Calculated properties

With r2SCAN, we obtain for Al$_{2}$YLaO$_{6}$ (I$\bar{4}$2m, no. 121) (uniaxial strain ε = -1.6% along [100]) a CBM effective mass of 0.63 m_0. Calculations on TiHfPb$_{2}$O$_{6}$ (P4/mmm, no. 123) with PBEsol (remark: doubtful) yield a CBM effective mass of 0.72 m_0.